DFT results

non-crystalline InGaZnO4 carrying 6.9 OH per nm² of surface, surface O atom (bonded to Cl of the adsorbate; accepting an H bond from O; 1.5 Å above the adsorbate-free surface's top heavy atom) beside reacted ClF3 (split into ClF2O (with O from the slab, on In) and F (on In)), coverage 0.86 per nm² | PBEsol ΔSCF on r2SCAN+rVV10 geometries (remark: its lab check passed, but had no case like this; one small patch, and a learned potential made the glass; the surface is metastable, as it has a lower form; other products may be lower; less sure, as electrons probably drifted into a level that the hole pulls down) | O 1s core ionization energy (relative to the vacuum level of the surface with no adsorbate, calibrated using one experimental peak) 537.12 eV | ΔBE(O 1s) vs. the substrate peak 2.48 eV
dried amorphous SiO2, with strained, exposed Si and 1.4 free OH per nm², O atom (bonded to Mo) of intact adsorbed MoOCl4, coverage 0.69 per nm² | PBEsol ΔSCF on r2SCAN+rVV10 geometries (remark: its lab check passed, but had no case like this; one small patch, and a learned potential made the glass; the surface is metastable, as it has a lower form; at best metastable, as a reacted form is lower; less sure, as electrons probably drifted into a level that the hole pulls down) | O 1s core ionization energy (relative to the vacuum level of the surface with no adsorbate, calibrated using one experimental peak) 538.47 eV | ΔBE(O 1s) vs. the substrate peak 0.29 eV
hydroxylated α-Al2O3(0001), with 15.3 bridging OH per nm², surface O atom (bonded to H and 2 Al, and to Al of the adsorbate; donating 2 H bonds to O; 0.2 Å above the adsorbate-free surface's top heavy atom) beside the adsorbed product of the step O-H* + AlMe3 → O-AlMe2* + CH4, coverage 0.73 per nm² | HSE06 ΔSCF on r2SCAN+rVV10 geometries (remark: its lab check passed, but had no case like this; the product may have lower forms) | O 1s core ionization energy (relative to the vacuum level of the surface with no adsorbate, calibrated using one experimental peak) 536.02 eV | ΔBE(O 1s) vs. the substrate peak 1.87 eV
non-crystalline HfO2 carrying 6.7 OH per nm² of surface, surface O atom (bonded to 2 Hf, and to B of the adsorbate; 1.6 Å below the adsorbate-free surface's top heavy atom) beside intact adsorbed BCl3, coverage 0.84 per nm² | HSE06 ΔSCF on r2SCAN+rVV10 geometries (remark: its lab check passed, but had no case like this; one small patch, and a learned potential made the glass; a bond of the surface opens) | O 1s core ionization energy (relative to the vacuum level of the surface with no adsorbate, calibrated using one experimental peak) 535.81 eV | ΔBE(O 1s) vs. the substrate peak 1.46 eV